crystal  symmetry  method  remark  result
Li3Ag3Sb2O8  R3  r²SCAN  doubtful  directional harmonic mean hole mass ⟨1/m<sub>h</sub>*⟩⁻¹ 3.838 m_0
NaGaP<sub>2</sub>Se<sub>3</sub>S<sub>3</sub>  P1  LDA  -  directional harmonic mean hole mass ⟨1/m<sub>h</sub>*⟩⁻¹ 1.134 m_0
Cs<sub>2</sub>H<sub>2</sub>SSe  Pm  rMGGAC  -  directional harmonic mean hole mass ⟨1/m<sub>h</sub>*⟩⁻¹ 1.368 m_0
CsCa<sub>4</sub>As<sub>3</sub>  P4/mmm  MS0  -  directional harmonic mean hole mass ⟨1/m<sub>h</sub>*⟩⁻¹ 0.553 m_0
In<sub>2</sub>GaBP<sub>3</sub>Sb  Amm2  PBEsol  doubtful: the gap is so narrow that the bands may be inverted  directional harmonic mean hole mass ⟨1/m<sub>h</sub>*⟩⁻¹ 0.126 m_0
NaCaAsO<sub>4</sub>  I-4  r²SCAN  doubtful: two programs disagree under PBEsol  directional harmonic mean hole mass ⟨1/m<sub>h</sub>*⟩⁻¹ 6.580 m_0
LiAgTeBr6  R3  r2SCAN+rVV10  doubtful  directional harmonic mean hole mass ⟨1/m<sub>h</sub>*⟩⁻¹ 2.265 m_0
Li<sub>2</sub>Nb<sub>2</sub>Se<sub>3</sub>Te  P3m1  LDA  -  directional harmonic mean hole mass ⟨1/m<sub>h</sub>*⟩⁻¹ 0.678 m_0; Hill shear modulus 49.32 GPa; Young's modulus (Voigt–Reuss–Hill average) 120.5 GPa; C<sub>11</sub> 158.7 GPa; C<sub>12</sub> 40.41 GPa
NaCd<sub>2</sub>AlS<sub>4</sub>  I-42m  vdW-DF3-opt2  -  directional harmonic mean hole mass ⟨1/m<sub>h</sub>*⟩⁻¹ 0.798 m_0; Hill shear modulus 14.44 GPa; Young's modulus (Voigt–Reuss–Hill average) 39.44 GPa; C<sub>11</sub> 73.61 GPa; C<sub>12</sub> 44.58 GPa
Li<sub>2</sub>SnGeSe<sub>3</sub>S  Cm  mBJ  -  directional harmonic mean hole mass ⟨1/m<sub>h</sub>*⟩⁻¹ 0.609 m_0
AgHgBiF6  P3  vdW-DF3-opt1  doubtful  directional harmonic mean hole mass ⟨1/m<sub>h</sub>*⟩⁻¹ 6.869 m_0
BaY<sub>2</sub>O<sub>4</sub>  Fd-3m  r2SCAN+D3(BJ)-ATM  -  directional harmonic mean hole mass ⟨1/m<sub>h</sub>*⟩⁻¹ 1.424 m_0
SrSnTe<sub>2</sub>  R-3m  PBEsol  -  directional harmonic mean hole mass ⟨1/m<sub>h</sub>*⟩⁻¹ 0.304 m_0; Hill shear modulus 22.81 GPa; Young's modulus (Voigt–Reuss–Hill average) 57.62 GPa; C<sub>11</sub> 67.80 GPa; C<sub>12</sub> 18.81 GPa
CaAuO<sub>2</sub>  C2/m  PBEsol  -  directional harmonic mean hole mass ⟨1/m<sub>h</sub>*⟩⁻¹ 0.598 m_0; Hill shear modulus 39.41 GPa; Young's modulus (Voigt–Reuss–Hill average) 104.9 GPa; VRH Poisson's ratio 0.331; longitudinal sound speed in the polycrystalline material 4.391 km s⁻¹; polycrystalline transverse sound velocity 2.207 km s⁻¹
HfSn2S3Se3  P3m1  EV93  -  directional harmonic mean hole mass ⟨1/m<sub>h</sub>*⟩⁻¹ 0.377 m_0
In<sub>2</sub>TeS<sub>4</sub>  I4/m  EV93  -  directional harmonic mean hole mass ⟨1/m<sub>h</sub>*⟩⁻¹ 2.590 m_0
Cd2HgZnS4  R3m  r²SCAN  -  directional harmonic mean hole mass ⟨1/m<sub>h</sub>*⟩⁻¹ 0.325 m_0
MgHgTeSe  Cm  PBEsol  -  directional harmonic mean hole mass ⟨1/m<sub>h</sub>*⟩⁻¹ 0.179 m_0; Hill shear modulus 13.53 GPa; Young's modulus (Voigt–Reuss–Hill average) 36.72 GPa; maximum zone-centre vibrational frequency of the computational cell 275.3 cm⁻¹; alloy formation enthalpy from the Cm parent compounds MgHgSe<sub>2</sub> and MgHgTe<sub>2</sub> -10.37 meV per atom; VRH Poisson's ratio 0.357
Cd3ZnS2Te2  P3m1  r²SCAN  -  directional harmonic mean hole mass ⟨1/m<sub>h</sub>*⟩⁻¹ 0.319 m_0
RbNa<sub>2</sub>As  R-3m  r²SCAN  -  directional harmonic mean hole mass ⟨1/m<sub>h</sub>*⟩⁻¹ 0.286 m_0
Ba<sub>3</sub>CaSbTe<sub>2</sub>Cl  Immm  PBEsol  -  directional harmonic mean hole mass ⟨1/m<sub>h</sub>*⟩⁻¹ 0.311 m_0; Hill shear modulus 17.38 GPa; Young's modulus (Voigt–Reuss–Hill average) 44.02 GPa; maximum zone-centre vibrational frequency of the computational cell 168.1 cm⁻¹; VRH Poisson's ratio 0.266; longitudinal sound speed in the polycrystalline material 3.397 km s⁻¹
SrNiSO<sub>6</sub>  P312  r²SCAN  -  directional harmonic mean hole mass ⟨1/m<sub>h</sub>*⟩⁻¹ 2.511 m_0
Ag<sub>2</sub>Li<sub>2</sub>ZrO<sub>4</sub>  C2/m  r2SCAN+D3(BJ)-ATM  -  directional harmonic mean hole mass ⟨1/m<sub>h</sub>*⟩⁻¹ 1.220 m_0
BeZnGe<sub>2</sub>As<sub>4</sub>  I-4  r²SCAN  -  directional harmonic mean hole mass ⟨1/m<sub>h</sub>*⟩⁻¹ 0.164 m_0; maximum zone-centre vibrational frequency of the computational cell 507.6 cm⁻¹; alloy formation enthalpy from the I-42d parent compounds ZnGeAs<sub>2</sub> and BeGeAs<sub>2</sub> 9.273 meV per atom